Task: estimate the PBE0-D4//rev-vdW-DF2 result for solid Fe(C11H16N)2 (C11H16N has SMILES c1cc[c-](CN2CCCCC2)c1) (molecular crystal, space group P21/c, Z = 2 in the primitive cell) (remark: the same calculation in rev-vdW-DF2 missed its lab check on differences between like compounds).
Answer: energy of sublimation in the static-lattice approximation 130.3 kJ/mol, enthalpy of sublimation at 298 K 126.1 kJ/mol and D4 contribution to ΔE_sub (static) 136.5 kJ/mol

Task: estimate the optB88-vdW//rev-vdW-DF2 result for the reaction ScCp2Cl* → Sc(cyclo[CCHCHCHCH])CpCl* + H* on Al/Sc-terminated Al3Sc(111) precovered with 5.4 C2H5 per nm² (2.03 nm² cell) (remark: the same calculation in rev-vdW-DF2 missed its lab check on clean surfaces' barriers; the barrier may be too high, as the path starts above the reactants' lowest state; it binds differently on the clean surface).
Answer: transition-state destabilization relative to the clean surface, both energies referenced to the gas (positive = less stable) 2.01 eV

Q: What does harmonic transition-state theory on optB88-vdW//rev-vdW-DF2 give for the H abstraction step Rh(N,N′-dimethylacetamidinate)(CO)2* → Rh(CH3NC(CH3)NCH2)(CO)2* + H* on rhodium(111) at an B precoverage of 23.5 nm⁻² (1.57 nm² cell, Me-amd: N,N'-dimethylacetamidinate) (remark: the same calculation in rev-vdW-DF2 missed its lab check on clean surfaces' barriers; the layer has a lower arrangement that the search missed; the surface itself rearranges; the search may have missed a lower arrangement of the layer)?
A: The log10 of the reaction probability per incident gas molecule at 300 °C is 0.0.

Q: What does harmonic transition-state theory on optB88-vdW//rev-vdW-DF2 give for Ni(CH2CHCH2)2* → Ni(CH2CHCH2)(CH2CHCH)* + H* on Ni/Si-terminated NiSi(111) with 2.6 preadsorbed N(CH3)2 per nm² (slab area 1.16 × 10⁻¹⁴ cm² per cell) (remark: the same calculation in rev-vdW-DF2 missed its lab check on clean surfaces' barriers; the layer rearranges into a higher form than its reference, and a lower one may exist; any barrier to entering the layer is left out; may be too fast, as any rise to the separated fragments isn't counted)?
A: The decadic logarithm of the reactive sticking coefficient at 300 °C in the absence of blocking by the layer is 0.0.

Task: estimate the DD-PBE0 on HSE06 geometries result for Ca incorporated on the Ga sublattice in gallium mononitride (charge q = +1, electron spin 1, symmetry ≈ Cs).
Answer: net unpaired spin on all calcium atoms combined 0.08 electrons, net unpaired spin on all gallium atoms combined -0.04 electrons and net unpaired spin on all nitrogen atoms combined 1.96 electrons

Task: estimate the harmonic transition-state theory on RPBE//rev-vdW-DF2 result for the reaction Ru(CH2CHCHCH2)(PhEt)* → Ru(CH2CHCHCH)(PhEt)* + H* on Ru(10-15) precovered with 5.9 O per nm² (1.69 nm² cell, PhEt: ethylbenzene) (remark: the layer rearranges into a higher form than its reference, and a lower one may exist; the search may have missed a lower arrangement of the layer; may be too fast, as any rise to the separated fragments isn't counted).
Answer: log10(k_f/s⁻¹) at 200 °C 4.9, log10(k_f/s⁻¹) at 300 °C 6.3, log10(k_f/s⁻¹) at 400 °C 7.3 and decadic logarithm of the reactive sticking coefficient at 300 °C in the absence of blocking by the layer -11.3

Q: What does HSE06 give for Bi incorporated on the La sublattice in hexagonal lanthanum sesquioxide (#164) (net spin moment: 1 μB for charge +1, 0 μB for charge 0) (remark: one charge is never the lowest (negative U); the host also self-traps holes; such energies were too low in their lab check)?
A: The vertical emission energy for radiative capture of a hole by the defect in charge state 0 is 0.07 eV and the Franck-Condon photoionization energy for hole release from charge +1 is 1.79 eV.

Task: estimate the PBEsol result for Hf0.25Zr0.75O2:Ti (Pca2₁, Ti on 3.12% of cation sites) (fully relaxed, single Zr24Hf7TiO64 SQS) (remark: not checked against measurements).
Answer: a 5.246 Å, lattice constant b 5.033 Å and c-axis length 5.057 Å

Task: estimate the r2SCAN ΔSCF on r2SCAN+rVV10 geometries result for an N atom (in C8H23HfN4; bonded to 2 C and Hf; N-C 1.45 to 1.46 Å, N-Hf 2.07 Å; one of 2 alike) of reacted Hf(NMe2)4 (split into C8H23HfN4 (on C) and H (on C)) on bare diamond(100), with symmetric dimers (2×1) (coverage 0.99 per nm²) (remark: not checked against measurements; other products may be lower).
Answer: core-level shift (CLS) of N 1s referenced to the N atom with 2 C and one Hf as nearest neighbors in an isolated Hf(NMe2)4 molecule -0.25 eV, N 1s BE shift due to initial-state effects, relative to N with bonds to 2 C and Hf in Hf(NMe2)4 vapor 1.08 eV and final-state contribution to the N 1s binding energy shift relative to N bonded to 2 C and Hf in gas-phase Hf(NMe2)4 -1.33 eV

Task: estimate the r2SCAN molecular dynamics result for the recoil ejection of F from the surface of clean Mo(100) + 20.2 F/nm² (topmost F, bonded to 1 surface Mo atom, initial velocity along the outward normal, 0.79 nm² supercell, T = 0 K) (remark: this method missed its lab check on differences between elements' cohesive energies; not converged with the k-mesh; from the kinematics of one elastic head-on hit from behind, so not a sputtering threshold).
Answer: He ion energy at which the maximum energy transfer equals the threshold recoil energy 10.1 eV, Ne ion energy at which the maximum energy transfer equals the threshold recoil energy 5.81 eV, Ar ion energy at which the maximum energy transfer equals the threshold recoil energy 6.65 eV, Kr ion energy at which the maximum energy transfer equals the threshold recoil energy 9.64 eV, Xe ion energy at which the maximum energy transfer equals the threshold recoil energy 13.1 eV and critical electron-beam energy for recoil ejection 48.0 keV

Task: estimate the r2SCAN result for an O atom (bonded to 4 In; 3.87 Å from the defect) at interstitial H (charge -1; as a hydroxyl; nearest metals In at 2.6 Å, In at 2.6 Å, In at 3.0 Å, In at 3.0 Å and Ga at 3.2 Å) in amorphous In-Ga-O with In:Ga = 3:1 (remark: not checked against measurements; a learned potential made the glass; it may ionize in a larger cell; metals trap two of the electrons, and in HSE06 such forms are almost never as stable as charge +1; includes a lasting rearrangement of the glass; without the cell's charged background, about 0.2 eV higher per unit of positive charge; with the core hole its sign may differ).
Answer: initial-state contribution to the O 1s binding energy shift from the average over O atoms in the defect-free film 0.26 eV and change in the atom's initial-state O 1s binding energy on introducing the defect -0.04 eV

Task: estimate the HSE06 result for Pt on Si's site next to Zn on Si's site in diamond cubic Si (Fd-3m) (charge -1, spin 1/2, about Cs symmetry, nucleus: Si with 1 Pt at 2.32 Å and 3 Si at 2.35 to 2.39 Å, 2.32 Å from the atom with the most spin, mean of 2 alike) (remark: sensitive to the k-mesh; rough, as it's sensitive to the k-mesh; the isotropic part lacks core polarization).
Answer: smallest-magnitude principal value of the ²⁹Si hyperfine tensor -17.8 MHz, intermediate-magnitude principal value of the ²⁹Si hyperfine tensor -19.4 MHz and ²⁹Si HF tensor principal value A_ii (largest in magnitude) -34.8 MHz